Calculated properties

| formula | case | theory | remark | result |
|---|---|---|---|---|
| amorphous GeO2 | one NH3 molecule, at one cell's bottleneck, in a ring of 11 Ge and 11 O atoms, centred 1.67 Å from the nearest atom of the undisturbed glass, closest contact H to O 2.16 Å | r2SCAN on r2SCAN+rVV10 geometries | not checked against measurements; a learned potential made the glass; a lower path may be missing | permeation barrier (highest point on the lowest-barrier path through the glass, relative to the free gas) 0.19 eV; diffusion energy barrier ΔE_diff (top of the easiest pathway through the glass, with the lowest-energy site as zero) 1.32 eV |
| a-MgAl2O4 | one triplet O2 molecule, at one cell's bottleneck, in a ring of 4 Al, 1 Mg and 5 O atoms, centred 1.93 Å from the nearest atom of the undisturbed glass, closest contact O to Al 2.22 Å | r2SCAN+rVV10 | not checked against measurements; a learned potential made the glass; bonds of the glass change; the search can miss sites where the gas takes an electron or reacts; for the intact gas, which may also react with the glass; the gas is partly an ion, which semilocal DFT favours; some of the gas's spin passes to the glass; one of the path's saddles is unconfirmed, so the barrier may be too low; a lower path may be missing | permeation barrier (highest point on the lowest-barrier path through the glass, relative to the free gas) 4.25 eV; diffusion energy barrier ΔE_diff (top of the easiest pathway through the glass, with the lowest-energy site as zero) 3.09 eV; ZPE correction to the permeation barrier 0.05 eV |
| amorphous GeSe | one N2 molecule, at one cell's bottleneck, in a ring of 9 Ge and 6 Se atoms, centred 2.09 Å from the nearest atom of the undisturbed glass, closest contact N to Ge 2.50 Å | r2SCAN+rVV10 | not checked against measurements; a learned potential made the glass; a lower path may be missing; the top is approximate, as no saddle converged | permeation barrier (highest point on the lowest-barrier path through the glass, relative to the free gas) 1.79 eV; diffusion energy barrier ΔE_diff (top of the easiest pathway through the glass, with the lowest-energy site as zero) 1.50 eV; ZPE correction to the permeation barrier 0.04 eV |
| amorphous ZrSiO4 | one Ne atom, at one cell's bottleneck, in a ring of 5 Zr and 5 O atoms, centred 1.6 Å from the nearest atom of the undisturbed glass, closest contact Ne to O 2.31 Å | r2SCAN+rVV10 | not checked against measurements; a learned potential made the glass; bonds of the glass change | permeation barrier (highest point on the lowest-barrier path through the glass, relative to the free gas) 0.72 eV; diffusion energy barrier ΔE_diff (top of the easiest pathway through the glass, with the lowest-energy site as zero) 0.89 eV; ZPE correction to the permeation barrier 0.03 eV |
| a-GeSe2 | one Xe atom, at one cell's bottleneck, centred 2.17 Å from the nearest atom of the undisturbed glass, closest contact Xe to Se 3.50 Å | r2SCAN+rVV10 | not checked against measurements; a learned potential made the glass; the top is approximate, as no saddle converged | permeation barrier (highest point on the lowest-barrier path through the glass, relative to the free gas) 0.94 eV; diffusion energy barrier ΔE_diff (top of the easiest pathway through the glass, with the lowest-energy site as zero) 1.24 eV; ZPE correction to the permeation barrier 0.01 eV |
| a-MgSiO3 | one N2 molecule | PBE0-D3(BJ) on r2SCAN+rVV10 geometries | not checked against measurements; a learned potential made the glass; in some cells a lower path may be missing, or the top is approximate, as no saddle converged, or counted from a lower form of the glass, or one of the path's saddles is unconfirmed, so the barrier may be too low | energy barrier for permeation from the gas phase to the highest saddle point on the most favourable path through the glass, median across 5 simulation cells 3.13 eV; activation energy for diffusion, from the most stable site to the top of the easiest path through the glass (median of 5 cells) 3.24 eV |
| non-crystalline SiOₓ of composition x = 1.5 (Si44O66 cell) | one NH3 molecule, at one cell's bottleneck, in a ring of 8 Si and 7 O atoms, centred 1.72 Å from the nearest atom of the undisturbed glass, closest contact H to O 1.90 Å | rev-vdW-DF2 on r2SCAN+rVV10 geometries | not checked against measurements; the glass is a bond-switching model; for the intact gas, which may also react with the glass | permeation barrier (highest point on the lowest-barrier path through the glass, relative to the free gas) 0.58 eV; diffusion energy barrier ΔE_diff (top of the easiest pathway through the glass, with the lowest-energy site as zero) 1.19 eV |
| amorphous Zr2Al2O7 | one Ar atom, at one cell's bottleneck, in a ring of 2 Al, 3 Zr and 5 O atoms, centred 1.29 Å from the nearest atom of the undisturbed glass, closest contact Ar to O 2.43 Å | r2SCAN on r2SCAN+rVV10 geometries | not checked against measurements; a learned potential made the glass; bonds of the glass change; a lower path may be missing | permeation barrier (highest point on the lowest-barrier path through the glass, relative to the free gas) 6.00 eV; diffusion energy barrier ΔE_diff (top of the easiest pathway through the glass, with the lowest-energy site as zero) 2.86 eV |
| a-In2O3 | one He atom, at one cell's bottleneck, in a ring of 3 In and 3 O atoms, centred 1.84 Å from the nearest atom of the undisturbed glass, closest contact He to O 1.99 Å | PBE0-D3(BJ) on r2SCAN+rVV10 geometries | not checked against measurements; a learned potential made the glass; bonds of the glass change | permeation barrier (highest point on the lowest-barrier path through the glass, relative to the free gas) 1.95 eV; diffusion energy barrier ΔE_diff (top of the easiest pathway through the glass, with the lowest-energy site as zero) 1.50 eV |
| OH-containing amorphous SiO2 (OH/Si molar ratio 1/6, cell composition Si36O75H6) | one CO2 molecule, at one cell's bottleneck, in a ring of 11 Si and 11 O atoms, centred 1.91 Å from the nearest atom of the undisturbed glass, closest contact O to H 2.18 Å | PBE0-D3(BJ) on r2SCAN+rVV10 geometries | not checked against measurements; the glass is a bond-switching model | permeation barrier (highest point on the lowest-barrier path through the glass, relative to the free gas) 1.08 eV; diffusion energy barrier ΔE_diff (top of the easiest pathway through the glass, with the lowest-energy site as zero) 1.35 eV |
| a-Sc2O3 | one H2 molecule, at one cell's bottleneck, in a ring of 4 Sc and 4 O atoms, centred 1.4 Å from the nearest atom of the undisturbed glass, closest contact H to O 1.59 Å | rev-vdW-DF2 on r2SCAN+rVV10 geometries | not checked against measurements; a learned potential made the glass; bonds of the glass change; for the intact gas, which may also react with the glass; a lower path may be missing | permeation barrier (highest point on the lowest-barrier path through the glass, relative to the free gas) 2.05 eV; diffusion energy barrier ΔE_diff (top of the easiest pathway through the glass, with the lowest-energy site as zero) 1.85 eV |
| a-Y2O3 | one H2 molecule, at one cell's bottleneck, in a ring of 3 Y and 3 O atoms, centred 1.68 Å from the nearest atom of the undisturbed glass, closest contact H to O 1.62 Å | PBE0-D3(BJ) on r2SCAN+rVV10 geometries | not checked against measurements; a learned potential made the glass; bonds of the glass change; for the intact gas, which may also react with the glass; counted from a lower form of the glass; a lower path may be missing | permeation barrier (highest point on the lowest-barrier path through the glass, relative to the free gas) 1.71 eV; diffusion energy barrier ΔE_diff (top of the easiest pathway through the glass, with the lowest-energy site as zero) 1.78 eV |
| a-La2Si2O7 | one He atom, at one cell's bottleneck, in a ring of 3 La, 2 Si and 5 O atoms, centred 1.85 Å from the nearest atom of the undisturbed glass, closest contact He to O 2.20 Å | PBE0-D3(BJ) on r2SCAN+rVV10 geometries | not checked against measurements; a learned potential made the glass | permeation barrier (highest point on the lowest-barrier path through the glass, relative to the free gas) 0.57 eV; diffusion energy barrier ΔE_diff (top of the easiest pathway through the glass, with the lowest-energy site as zero) 0.53 eV |
| a-GeS2 | one Kr atom | r2SCAN+rVV10 | not checked against measurements; a learned potential made the glass; in some cells what the saddle joins is unconfirmed, or the barrier is only a lower bound for its path | energy barrier for permeation from the gas phase to the highest saddle point on the most favourable path through the glass, median across 5 simulation cells 0.67 eV; zero-point-corrected permeation barrier (maximum along the most favorable pathway through the glass, referenced to the isolated gas-phase species, median of 5 simulation cells) 0.68 eV; activation energy for diffusion, from the most stable site to the top of the easiest path through the glass (median of 5 cells) 0.99 eV; ZPE-corrected diffusion barrier (highest point on the lowest-barrier path through the glass, relative to the most stable site, median of 5 cells) 1.00 eV |
| a-ZrO2 | one triplet O2 molecule, at one cell's bottleneck, in a ring of 4 Zr and 4 O atoms, centred 1.69 Å from the nearest atom of the undisturbed glass, closest contact O to O 2.18 Å | r2SCAN on r2SCAN+rVV10 geometries | not checked against measurements; a learned potential made the glass; bonds of the glass change; the search can miss sites where the gas takes an electron or reacts; for the intact gas, which may also react with the glass; the gas is partly an ion, which semilocal DFT favours; some of the gas's spin passes to the glass; a lower path may be missing | permeation barrier (highest point on the lowest-barrier path through the glass, relative to the free gas) 4.37 eV; diffusion energy barrier ΔE_diff (top of the easiest pathway through the glass, with the lowest-energy site as zero) 3.24 eV |
| amorphous ZnSnO3 | one Ne atom | r2SCAN+rVV10 | not checked against measurements; a learned potential made the glass; in some cells the energy may include a settling of the glass, or the gas only turns or shifts at the saddle | energy barrier for permeation from the gas phase to the highest saddle point on the most favourable path through the glass, median across 3 simulation cells 2.10 eV; zero-point-corrected permeation barrier (maximum along the most favorable pathway through the glass, referenced to the isolated gas-phase species, median of 3 simulation cells) 2.14 eV |
| hydrogenated a-Si containing 10 atomic percent hydrogen (represented by H12Si108) | one Xe atom, at one cell's bottleneck, in a ring of 11 Si atoms, centred 2.19 Å from the nearest atom of the undisturbed glass, closest contact Xe to Si 2.90 Å | rev-vdW-DF2 on r2SCAN+rVV10 geometries | not checked against measurements; a learned potential made the glass; bonds of the glass change; a lower path may be missing | permeation barrier (highest point on the lowest-barrier path through the glass, relative to the free gas) 5.71 eV; diffusion energy barrier ΔE_diff (top of the easiest pathway through the glass, with the lowest-energy site as zero) 5.79 eV |
| amorphous TiSi2O6 | one HCl molecule, at one cell's bottleneck, in a ring of 3 Ti, 4 Si and 7 O atoms, centred 2.14 Å from the nearest atom of the undisturbed glass, closest contact H to O 1.67 Å | r2SCAN+rVV10 | not checked against measurements; a learned potential made the glass; for the intact gas, which may also react with the glass | permeation barrier (highest point on the lowest-barrier path through the glass, relative to the free gas) 1.03 eV; diffusion energy barrier ΔE_diff (top of the easiest pathway through the glass, with the lowest-energy site as zero) 1.55 eV; ZPE correction to the permeation barrier 0.08 eV |
| densified SiO2 glass | one NO molecule, at one cell's bottleneck, in a ring of 10 Si and 10 O atoms, centred 2.04 Å from the nearest atom of the undisturbed glass, closest contact N to O 2.23 Å | r2SCAN+rVV10 | not checked against measurements; the glass is a bond-switching model; the search can miss sites where the gas takes an electron or reacts | permeation barrier (highest point on the lowest-barrier path through the glass, relative to the free gas) 1.48 eV; diffusion energy barrier ΔE_diff (top of the easiest pathway through the glass, with the lowest-energy site as zero) 1.68 eV; ZPE correction to the permeation barrier 0.06 eV |
| a-Ga2O3 | one triplet O2 molecule, at one cell's bottleneck, in a ring of 5 Ga and 5 O atoms, centred 1.66 Å from the nearest atom of the undisturbed glass, closest contact O to Ga 2.28 Å | r2SCAN+rVV10 | not checked against measurements; a learned potential made the glass; bonds of the glass change; the search can miss sites where the gas takes an electron or reacts; a lower path may be missing | permeation barrier (highest point on the lowest-barrier path through the glass, relative to the free gas) 2.92 eV; diffusion energy barrier ΔE_diff (top of the easiest pathway through the glass, with the lowest-energy site as zero) 2.36 eV; ZPE correction to the permeation barrier 0.05 eV |
| amorphous InGaZnO4 | one Ar atom, at one cell's bottleneck, in a ring of 3 Ga, 1 In, 1 Zn and 5 O atoms, centred 1.09 Å from the nearest atom of the undisturbed glass, closest contact Ar to O 2.53 Å | r2SCAN on r2SCAN+rVV10 geometries | not checked against measurements; a learned potential made the glass; bonds of the glass change; a lower path may be missing; the top is approximate, as no saddle converged | permeation barrier (highest point on the lowest-barrier path through the glass, relative to the free gas) 4.35 eV; diffusion energy barrier ΔE_diff (top of the easiest pathway through the glass, with the lowest-energy site as zero) 2.72 eV |
| a-Al3O3N | one N2 molecule, at one cell's bottleneck, in a ring of 6 Al and 6 O atoms, centred 0.77 Å from the nearest atom of the undisturbed glass, closest contact N to Al 1.92 Å | PBE0-D3(BJ) on r2SCAN+rVV10 geometries | not checked against measurements; a learned potential made the glass; bonds of the glass change; for the intact gas, which may also react with the glass; a lower path may be missing | permeation barrier (highest point on the lowest-barrier path through the glass, relative to the free gas) 5.03 eV; diffusion energy barrier ΔE_diff (top of the easiest pathway through the glass, with the lowest-energy site as zero) 3.97 eV |
| amorphous CaMgSi2O6 | one Ar atom, at one cell's bottleneck, in a ring of 1 Ca, 2 Mg, 3 Si and 6 O atoms, centred 1.12 Å from the nearest atom of the undisturbed glass, closest contact Ar to O 2.60 Å | r2SCAN+rVV10 | not checked against measurements; a learned potential made the glass; bonds of the glass change | permeation barrier (highest point on the lowest-barrier path through the glass, relative to the free gas) 2.06 eV; diffusion energy barrier ΔE_diff (top of the easiest pathway through the glass, with the lowest-energy site as zero) 1.41 eV; ZPE correction to the permeation barrier 0.03 eV |
| Si-rich a-SiN:H with 13 at.% H (Si52N56H16 model) | one N2 molecule, at one cell's bottleneck, centred 1.81 Å from the nearest atom of the undisturbed glass, closest contact N to N 2.21 Å | PBE0-D3(BJ) on r2SCAN+rVV10 geometries | not checked against measurements; the glass is a bond-switching model; for the intact gas, which may also react with the glass; the gas reacts beyond the saddle; the gas is partly an ion, which semilocal DFT favours | permeation barrier (highest point on the lowest-barrier path through the glass, relative to the free gas) 4.31 eV; diffusion energy barrier ΔE_diff (top of the easiest pathway through the glass, with the lowest-energy site as zero) 4.49 eV |